clean (110) facet of W, trichloro(cyclopentadienyl)hafnium adsorbed on a full inhibitor layer of bis(dimethylamino)dimethylsilane (bound by SiMe2(NMe2)2 → SiC4H12N* + C2H6N*; 1.3 per nm²), less one molecule per cell,, 1.48 nm² periodic slab, gas held at 10 Pa; transition-state theory on r2SCAN+rVV10 (remark: not checked against measurements; the inhibitors move aside, over an unknown barrier; with estimated vibrations); log10 of the equilibrium fractional coverage by the intact molecule at 250 °C, ignoring reactions 0.0
bare Ru(0001), tris(dimethylamino)silane adsorbed on a full inhibitor layer of (dimethylamino)trimethylsilane (bound by SiMe3(NMe2) → SiC5H14N* + ½ H2; 1.9 per nm²), 1.57 nm² cell, gas at 10 Pa; transition-state theory on r2SCAN+rVV10 (remark: not checked against measurements; with estimated vibrations); log10 of the equilibrium fractional coverage by the intact molecule at 250 °C, ignoring reactions -9.6